Cs2GeBr6 (space group Fm-3m) | OFR2 | m_e* 0.52 m0
Sr2RuH6 (space group Fm-3m) | HSE06 | bulk elastic modulus 53 GPa
Sc8CN3S3 (space group R-3m), neutral N interstitial (N(i)), simulation box of 30 atoms | MS1 | density of states within about 0.4 eV of the Fermi energy 0.268 states/eV per atom
(110) ordered Ta0.5Nb0.5Mo surface (space group P4/mmm), 6.8 Å thin film | HSE06 | calculated bandgap 0.00 eV
(010) Pb3Sn2S2Te3 surface (space group Cm), 4.4 Å thin film | r2SCAN (remark: doubtful: it includes the strain energy of another functional's geometry) | specific surface energy 0.17 J/m^2
(010) Y4Co4Ga surface (space group C2/m), 4.0 Å thin film | HSE06 | calculated bandgap 0.00 eV
HfTi5C3N3 (space group P4mm), neutral vacant C site (Va(C)) (site 3 of 3), 48-atom cell, μ_i = μ_i(pure element) | r2SCAN+SOC | E_form 1.30 eV
CaBiO3 (space group P21/c), (010) surface, 6.0 Å film | TM (remark: doubtful: it includes the strain energy of another functional's geometry) | specific surface energy 0.92 J/m^2